Simulation summary

* Ru(EtCp) adsorbed on Al-terminated RuAl(100): rev-vdW-DF2 (remark: this method missed its lab check) formation energy w.r.t. Ru(s) + CH4(g) + H2(g) 5.76 eV
* atomic H adsorbed on Al/Ni-terminated NiAl(110) precovered with 1.8 Ni(Cp) per nm², 1.64 nm² cell: r2SCAN+rVV10//rev-vdW-DF2 (remark: the same calculation in rev-vdW-DF2 missed its lab check on clean surfaces) E_form (ref. H2(g)) -0.54 eV
* cyclic adsorbate cyclo[CCH(O)CHCHCHCH2] on a Rh(211) slab: optB88-vdW//rev-vdW-DF2 (remark: the same calculation in rev-vdW-DF2 missed its lab check) formation energy relative to H2O(g), CH4(g) and H2(g) 5.44 eV
* Ni(111) slab with adsorbed atomic Al: r2SCAN+rVV10//rev-vdW-DF2 (remark: the same calculation in rev-vdW-DF2 missed its lab check) formation energy referenced to solid Al -0.38 eV
* Al(Me-amd)I adsorbed on Al/Sc-terminated Al3Sc(111), Me-amd: N,N'-dimethylacetamidinate: r2SCAN+rVV10//rev-vdW-DF2 (remark: the same calculation in rev-vdW-DF2 missed its lab check) formation energy w.r.t. Al(s) + CH4(g) + NH3(g) + HI(g) + H2(g) 1.35 eV
* CHOH adsorbed on Al/Rh-terminated RhAl(110): RPBE//rev-vdW-DF2 (remark: the same calculation in rev-vdW-DF2 missed its lab check) formation energy relative to CH4(g), H2O(g) and H2(g) 2.19 eV
* interstitial O in amorphous In-Ga oxide (In:Ga = 1:1), at a site where it rests at charge 0 as a peroxide ion, with O bonded to Ga at 1.91 Å, In at 2.34 Å, and O bonded to In at 2.13 Å, In at 2.28 Å, Fermi level at the conduction band minimum, against ½O2: HSE (remark: a learned potential made the glass; not checked against measurements, and a related check on crystals missed; one site in one model; includes a lasting rearrangement of the glass) energy of formation for charge state 0 0.99 eV, energy of formation for charge state -2 -1.41 eV
* one added water molecule (whole or as two hydroxyls) in amorphous In-Ga-Zn oxide (In:Ga:Zn = 3:1:1), at a site beside a void where it rests at charge 0 as two hydroxyls, with O bonded to In at 2.15 Å, In at 2.18 Å, Zn at 2.24 Å, and O bonded to In at 2.12 Å, In at 2.29 Å, Fermi level at the conduction band minimum, against water vapour: r²SCAN (remark: a learned potential made the glass; not checked against measurements, and a related check on crystals missed; without dispersion; one site in one model) energy of formation for charge state 0 -1.37 eV